Simulation summary

DFT (r2SCAN) run on ordered SrBa0.5Ca1.5NSb (space group Fmmm) finished: Ba–neighbour distance averaged over the 2 closest atoms = 2.711 Å